Crystal, Space group, Method, Volume [Å³/atom]
La2AgPb, "Fm-3m, No. 225", SG4, 28.8